Formula	Space group	Case	Method	Remark	Result	experimental value
Gd3ScS6	Pmn21	-	DFT (PBE)	-	calculated density 5.50 g/cm³; ΔE vs. competing phases 36 meV/atom; cohesive energy 5.38 eV/atom	-
NaLuO₂	R3̄m	-	HSE06 hybrid DFT	-	atomic volume 13 A^3/atom	-
Sr₄CuZnW₂O₁₂	P4/m	-	r2SCAN meta-GGA	-	magnetic moment per atom 0.0 μ_B/atom	-
KAg₂PS₄	I4̄2m	-	HSE06 hybrid DFT	-	theoretical smallest valence-to-conduction band separation at the same k-point 2.64 eV	-
SrPa2O6	P63/mmc	-	r2SCAN meta-GGA	-	theoretical bandgap 3.5 eV	-
CsMnFeF₆	P4₁	-	r2SCAN meta-GGA	-	formation energy -2.9 eV/atom	-
ordered K₀.₅Na₀.₅CuO₂	P2/m	-	r2SCAN+rVV10	-	bulk elastic modulus 70 GPa	-
ordered Sn₀.₂₅Ge₀.₂₅Si₀.₅S₂	P4̄	-	r2SCAN+rVV10	-	calculated density 2.97 g/cm³; ΔE vs. competing phases 24 meV/atom; cohesive energy 4.06 eV/atom	-
Cs₆TlTe₂	Immm	-	DFT (PBE)	-	maximum on-site magnetic moment 0.94 μB; μ0M 0.00 T; energy gain of the FM state over the most stable alternative spin configuration -107 meV per magnetic atom	-
Li₂TiGe₂O₇	C2/c	-	r2SCAN meta-GGA	-	calculated density 4.16 g/cm³; cohesive energy 5.26 eV/atom	-
Na₃AsS₃ (sodium thioarsenite)	P2₁3	-	r2SCAN meta-GGA	-	magnetic moment per atom 0.0 μ_B/atom	-
V2MoO8	P1	-	r2SCAN+rVV10	-	calculated density 2.99 g/cm³; ΔE vs. competing phases 106 meV/atom; cohesive energy 5.76 eV/atom	-
K₂NaSbF₆	Fm3̄m	-	r2SCAN meta-GGA	-	calculated density 3.30 g/cm³; ΔE vs. competing phases 102 meV/atom; cohesive energy 3.81 eV/atom	-
Rb₃GdBr₆	C2	-	r2SCAN+rVV10	the magnetic order is undecided	maximum on-site magnetic moment 6.97 μB; μ0M 0.19 T; energy gain of the FM state over the most stable alternative spin configuration 0.0 meV per magnetic atom	-
VMo₄AlC₄	R3m	nonmagnetic calculation	r2SCAN meta-GGA	-	formation energy -0.2 eV/atom	-
Cd₂P₂Se₆ (cadmium phosphorus triselenide)	R3̄	start: r²SCAN	GW (G0W0 from r2SCAN)	-	theoretical bandgap 2.4 eV	band gap 2.28 eV (rhombohedral)
NaGeTaO5	C2/c	-	DFT (PBE)	-	formation energy -2.3 eV/atom	-
Np₂Pd₂In	P4/mbm	-	DFT (PBE)	-	formation energy -0.2 eV/atom	-
Ni₂CoO₆	P3̄1m	-	r2SCAN+rVV10	-	atomic volume 10 A^3/atom	-
EuSc₂Ge₂	I4/mmm	-	DFT (PBE)	-	calculated density 5.41 g/cm³; ΔE vs. competing phases 129 meV/atom; cohesive energy 4.19 eV/atom; Fermi-level density of states 0.95 per eV per atom	-
AgFePdF₆	R3	-	r2SCAN+U	-	atomic volume 14 A^3/atom	-
Li₆AlP₃	Imm2	-	LAK	-	calculated density 1.77 g/cm³; ΔE vs. competing phases 29 meV/atom	-
ThTe₂ (thorium ditelluride)	P3̄m1	nonmagnetic calculation	r2SCAN+rVV10	-	theoretical smallest valence-to-conduction band separation at the same k-point 1.96 eV	-
LiNi₂AlO₄	Cmmm	-	r2SCAN+U	-	calculated density 5.14 g/cm³	-